Calculated properties

Rh [Fm-3m], La on Rh's site at the top of the slip by 1/6[11-2] on (111); PBEsol on r²SCAN geometries (remark: not checked against measurements); segregation energy at the site closest to the fault plane (negative = bound): -0.466 eV
interstitial Cu in amorphous TiO2, charge state +2, averaged over cells; r2SCAN (remark: not checked against measurements; a learned potential made the glass; a lower path may be missing); activation barrier for moving 10 Å from the ground-state site: 1.96 eV
Ga2O3 in the amorphous state, Ga atom (neighbours O at 1.83, 1.89, 1.93, 2.02 and 2.07 Å; nearest metal Ga at 2.90 Å; 5.22 Å from the defect) at an O vacancy (charge +1; the missing O was bonded to 3 Ga; nearest metals Ga at 1.9 Å, Ga at 2.3 Å, Ga at 2.5 Å, Ga at 2.7 Å and Ga at 2.9 Å); LAK on r²SCAN geometries (remark: a learned potential made the glass; the structure isn't a minimum in HSE06; this form is never the stable one in HSE06); l = 0 component of the spin population in the atom's PAW augmentation sphere: 0.002 electrons; p-electron spin moment of the atom within its PAW sphere: 0.001 electrons; local d spin magnetization in the PAW sphere: 0.001 electrons
gallium zinc oxide (amorphous, 5 Ga per 1 Zn), Ga atom (neighbours O at 1.84, 1.93, 1.93, 1.94 and 2.15 Å; nearest metal Ga at 2.87 Å; 2.54 Å from the defect) at interstitial H (charge 0; as H on metal; nearest metals Zn at 1.8 Å, Zn at 2.3 Å, Ga at 2.5 Å, Ga at 2.9 Å and Ga at 3.1 Å); r2SCAN (remark: a learned potential made the glass; this form is never the stable one in HSE06); l = 0 component of the spin population in the atom's PAW augmentation sphere: -0.002 electrons; p-electron spin moment of the atom within its PAW sphere: -0.003 electrons; local d spin magnetization in the PAW sphere: 0.000 electrons
Cl-covered Si(100)-p(2×1) with all dimers doubly occupied (one Cl per dimer Si), surface Cl atom (bonded to Mo of the adsorbate; 2.4 Å above the adsorbate-free surface's top heavy atom) beside reacted MoO2Cl2 (turned into Cl3MoO2 (with Cl from the slab, on Si)), surface coverage 0.85 nm⁻²; PBEsol ΔSCF on r²SCAN+rVV10 geometries (remark: its lab check passed, but had no case like this; other products may be lower; less sure, as electrons probably drifted into a level that the hole pulls down); binding energy E_b of the chlorine 2p3/2 level with respect to the vacuum level of the surface without adsorbates (calibrated to one measured line): 204.07 eV
free-standing TiO2(100) thin film (rutile, P42/mnm, 6 cation layers), +2% in-plane biaxial strain, unpassivated; one-shot HSE06 on r²SCAN+rVV10 orbitals and geometries (remark: not checked against measurements); surface energy (mean of both faces, relative to the equally strained crystal): 0.69 J/m2
Al [Fm-3m, cubic], cobalt on the aluminum sublattice at the γ_us configuration for (111) slip by 1/6[11-2]; RPBE on r²SCAN geometries (remark: not checked against measurements); segregation energy at the site closest to the fault plane (negative = bound): 0.039 eV; ΔE_seg (most favorable site near the fault, negative = segregation favored): -0.044 eV
amorphous In-Ga-Zn oxide (In:Ga:Zn = 3:1:1), O atom (bonded to 3 In and 1 Zn; 3.98 Å from the defect) at interstitial H (charge +1; as a hydroxyl; nearest metals In at 2.4 Å, In at 2.8 Å, Zn at 2.8 Å, In at 2.8 Å and In at 2.9 Å); HSE06 on r²SCAN geometries (remark: such values missed their lab check; a learned potential made the glass); C_Q(¹⁷O): 2.52 MHz
amorphous In-Ga-Zn oxide (In:Ga:Zn = 1:3:2), O atom (bonded to 1 Ga and 2 Zn at 1.83 to 1.95 Å), defect-free, quenched sample 5; r²SCAN with semicore states (remark: such values missed their lab check; a learned potential made the glass); C_Q(¹⁷O): 5.27 MHz
a free-standing (001) film of 12 cation layers cut from polar orthorhombic (Pca21) HfO2, polar axis c, with 1 × (OH⁻ added on the positive face and H⁺ added on the negative face) per 26 Å² cell; LDA on r²SCAN+rVV10 geometries (remark: not checked against measurements; rough, as the bare film leaves this phase); E_ads per charge pair put on the faces of the bare film by taking up H2O (negative if favourable): -2.255 eV
gas-phase ion-pair formation e⁻ + AlHEt2 → AlEt2⁺ + H⁻ + e⁻; r²SCAN-D4//ωB97X-D3(BJ) (remark: not checked against measurements); 0 K thermochemical limit for the reaction: 8.90 eV
amorphous Si3N4 with 4.3×10¹⁴ cm⁻² NH2 and 4.3×10¹⁴ cm⁻² NH, reaction N-H* + MoCp2H2 → N-MoH2(C5H5)* + CpH (MoCp2H2 = bis(cyclopentadienyl)dihydridomolybdenum), 1.16 nm² supercell, gas pressure 10 Pa; transition-state theory on rev-vdW-DF2//r²SCAN+rVV10 (remark: this method missed its lab check on sticking probabilities; its edge-sharing tetrahedra may be unusually reactive; one patch of a glass that a learned potential made; the slab has a lower form); Arrhenius activation energy of the surface reaction starting from the adsorbed state at 250 °C: 1.97 eV; log10(k/s⁻¹) from the adsorbed state at 250 °C: -7.3; log10 of the backward rate constant (s⁻¹) at 250 °C: 6.3; log10 of the reactive sticking probability at 250 °C: -18.3
indium gallium oxide (amorphous, 1 In per 1 Ga), In atom (neighbours O at 2.08, 2.09, 2.10, 2.12 and 2.22 Å; nearest metal Ga at 2.88 Å; 2.6 Å from the defect) at an O vacancy (charge +1; the missing O was bonded to 3 In and 1 Ga; nearest metals Ga at 1.8 Å, In at 2.3 Å, In at 2.6 Å, In at 2.7 Å and Ga at 3.6 Å); HSE06 on r²SCAN geometries (remark: not checked against measurements; a learned potential made the glass; this method's Ga and In couplings were 30 to 70% too small in two measured radicals; the isotropic part lacks core polarization; this form is never the stable one in HSE06); isotropic hyperfine interaction with the indium-115 nucleus: 67.3 MHz; ¹¹⁵In hyperfine interaction along the principal axis of weakest coupling: 63.9 MHz; principal value of A(¹¹⁵In) with the second-largest magnitude: 64.9 MHz; A_max(¹¹⁵In) (hyperfine principal value of largest magnitude): 73.1 MHz
a-InGaZnO (In:Ga:Zn = 1:2:1), O atom (bonded to 2 Ga and 1 Zn; to 1 In, 2 Ga and 1 Zn without the defect; 2.02 Å from the defect) at interstitial H (charge -1; as a hydroxyl; nearest metals Ga at 2.4 Å, Zn at 2.5 Å, Zn at 2.5 Å, In at 2.6 Å and Ga at 2.8 Å); HSE06 on r²SCAN geometries (remark: such values missed their lab check; a learned potential made the glass; metals trap two of the electrons, and in HSE06 such forms are almost never as stable as charge +1); C_Q(¹⁷O): 3.61 MHz
a-InGaZnO (In:Ga:Zn = 1:1:4), Zn atom (neighbours O at 1.91, 1.93, 2.06, 2.24 and 2.25 Å; nearest metal Ga at 2.87 Å; 2.76 Å from the defect) at interstitial H (charge +1; as a hydroxyl; nearest metals Zn at 2.3 Å, Ga at 2.4 Å, Ga at 2.7 Å, Zn at 2.8 Å and Zn at 3.2 Å); HSE06 ΔSCF on r²SCAN geometries (remark: not checked against measurements; a learned potential made the glass; includes a lasting rearrangement of the glass; without the cell's charged background, about 0.2 eV higher per unit of positive charge); Zn 2p core-level binding energy shift relative to the Zn average in the defect-free film: 0.06 eV
polar orthorhombic (Pca21) ZrO2 with Ti on 6.25% of the cation sites, (001) film, 0% biaxial strain, Zr30Ti2O64 SQS cell, single domain, axis 1 = long axis, axis 3 ∥ P (fluorite reference); r²SCAN+rVV10; clamped-ion piezoelectric constant e33: 0.67 C m⁻²; internal-strain contribution to the piezoelectric constant e33: -2.84 C m⁻²; C33 (clamped-ion): 426 GPa